First-principles data

When a neutral He interstitial in KH4MnO2Cl3 (P-1) (44-atom cell) is calculated with r²SCAN+rVV10, the total magnetization of the cell is 20 μ_B and the largest atomic spin magnetic moment is 4.400 μ_B.

When ScZr4In5 (P4/mmm) is calculated with PET-OMat-S (machine-learned potential), the softest optical mode frequency at q = 0 (negative if unstable) is 42.85 cm⁻¹.

When a neutral phosphorus self-interstitial (P_i) in K2 P3 (Fmmm, #69) (supercell of 30 atoms) is calculated with r²SCAN+D3(BJ)-ATM, the total magnetization of the cell is 1 μ_B and the largest atomic spin magnetic moment is 0.131 μ_B.

When the Ge1 La1 Se1 Y1 (11-20) surface (R3m, #160) (film 6.3 angstroms in thickness) is calculated with DFT-HSE06 (remark: doubtful: it includes the strain energy of another functional's geometry), the surface energy is 1.25 J/m2.

We ran DFT-HSE06 on Ge substituting for As in Al2PAs (P-6m2) (1 in 9) and found that its DOS within ~0.4 eV of EF is 0.148 states/eV per atom.

When the Co3 Hf2 Si4 (001) surface (P2_1/c, #14) (film 4.8 angstroms in thickness) is calculated with DFT-r2SCAN, the work function φ is 4.64 eV.

When Ca3 In12 Mg1 (P4/mmm, #123) is calculated with DFT (LDA) (remark: doubtful), the DOS within ~0.4 eV of EF is 0.492 states/eV per atom.

We ran DFT-r2SCAN on the Au1 Cu1 Ni3 Sn2 (010) surface (Cm, #8) (film 7.8 angstroms in thickness) and found that its DOS within ~0.2 eV of EF is 0.639 states/eV per atom.

We ran r²SCAN+SOC on the Al2 Pt8 Rh1 (100) surface (C2/m, #12) (film 13.3 angstroms in thickness) and found that its work function φ is 4.91 eV.

When a neutral lithium self-interstitial (Li_i) in Li1 S2 Sn1 (R-3m, #166) (28-atom host supercell, chemical potentials taken from the elemental phases) is calculated with PET-MAD-S 1.6 (machine-learned potential), the E_f is -1.66 eV.

We ran DFT (LDA) on the Cu3 Pd8 (100) surface (C2/m, #12) (film 8.3 angstroms in thickness) and found that its DOS within ~0.2 eV of EF is 1.447 states/eV per atom.

We ran OFR2 on Cr6 Mg1 P4 (P-6m2, #187) (remark: doubtful) and found that its DOS within ~0.4 eV of EF is 0.834 states/eV per atom, its spin polarization near the Fermi level is -25.21 % and its largest atomic spin magnetic moment is 1.013 μ_B.

When a lithium atom occupying a tantalum lattice site (Li_Ta) (site 2 of 2) in 6R-tantalum disulfide (1 of 8 replaced) is calculated with TM, the DOS within ~0.4 eV of EF is 0.462 states/eV per atom.

We ran DFT-r2SCAN on TaMn5Al4 (P4/mmm) (remark: doubtful) and found that its incompressibility is 96 GPa.

We ran DFT-HSE06 on C substituting for O (site 1 of 3) in Sr3Fe2O7 (I4/mmm) (1 in 28) and found that its total magnetization of the cell is 30 μ_B and its largest atomic spin magnetic moment is 3.726 μ_B.

When the (11-20) surface of BaAuO2 (R-3m) (10.4 Å film) is calculated with optB86b-vdW, the DOS within ~0.2 eV of EF is 1.617 states/eV per atom.

We ran HSE12s+SOC on the B4 Hf1 Ta1 (11-20) surface (P6/mmm, #191) (film 9.3 angstroms in thickness) and found that its work function φ is 4.94 eV.

When La2 Mg4 Pd1 Pt1 (Amm2, #38) is calculated with LDA (VWN), the DOS within ~0.4 eV of EF is 0.600 states/eV per atom.

When CaNi2Pd2Ga6 (Amm2) is calculated with DFT-PBEsol, the DOS within ~0.4 eV of EF is 0.378 states/eV per atom, the maximum zone-centre phonon frequency ω_max of the modelled cell is 230.5 cm⁻¹ and the energy relative to the composition-weighted average of CaPd4Ga6 and CaNi4Ga6 in their P-6m2 forms is -5.255 meV atom⁻¹.

We ran r²SCAN+SOC on the (311) surface of RhSn2 (Fm-3m) (11.4 Å film) and found that its calculated band gap Eg is 0.00 eV. In experiments on bulk RhSn2 (C16, I4/mcm), the band gap is 0 eV (a metal, no gap).

We ran PET-OMAD-S (machine-learned potential) on Au2 Bi1 Sn1 (P-6m2, #187) and found that its C44 is 18.81 GPa, its Voigt-Reuss-Hill Poisson ratio ν_VRH is 0.391, its polycrystalline P-wave velocity is 2.966 km s⁻¹, its S-wave velocity of the polycrystalline material is 1.256 km s⁻¹ and its Debye temperature from elastic constants is 146.8 K.

When the Fe5 Nb1 V4 (110) surface (P4/mmm, #123) (film 5.9 angstroms in thickness) is calculated with DFT-PBEsol, the average nearest-neighbour interatomic distance is 2.373 Å, the film thickness (nucleus to nucleus) is 4.110 Å and the shortest nearest-neighbor distance is 2.289 Å.

When a neutral C interstitial in Zr4Ag (I4/mmm) (25-atom cell) is calculated with r²SCAN+SOC, the DOS within ~0.4 eV of EF is 0.913 states/eV per atom.

When Pt3Cu4 (I4/mmm) is calculated with PET-OMat-S (machine-learned potential), the Voigt–Reuss–Hill shear modulus is 59.71 GPa, the VRH-averaged elastic modulus E is 161.4 GPa, the C11 is 281.6 GPa, the C12 is 119.6 GPa, the C13 is 164.8 GPa and the C33 is 189.3 GPa.